Computed values

Compound, System, Functional, Remark, Result
"(001) surface of hydroxylated monoclinic ZrO2, 7.5 bridging OH groups per nm², following adsorption of 5.6 HF per nm²", 1.07 nm² cell, r2SCAN+rVV10, "a lower structure may exist; a rebuilt layer, which a real surface needn't reach", mean net atomic charge (Bader) of added H with 1 O neighbors 0.64 e; average H–O bond length of added H bonded to 1 O 0.975 angstrom
rearranged bare C54-TiSi2(001) carrying 7.7 adsorbed F per nm², 1.57 nm² cell, r2SCAN+rVV10, "a rebuilt layer, which a real surface needn't reach", "avg. Bader charge, added F bonded to 1 Si and 1 Ti -0.87 e; mean r_F–Ti for added F bound to 1 Si and 1 Ti 2.220 angstrom; average F–Si bond distance of added F atoms bonded to 1 Si and 1 Ti 1.638 angstrom"
initially unpassivated aluminum (100) surface with nitrogen adsorbed to an areal density of 3.1 atoms/nm², 1.27 nm² cell, r2SCAN+rVV10, "a rebuilt layer, which a real surface needn't reach", "average Bader charge of added N bonded to 4 Al, at least one of which lies more than 0.6 Å above it -2.58 e; average bond distance r(N–Al) for added N located more than 0.6 Å below the topmost of its 4 bonded Al 1.909 angstrom"